Q: What does r2SCAN give for the (0001) surface of Pt<sub>4</sub>P (R-3m, #166)?
A: The surface energy σ is 0.74 J m⁻².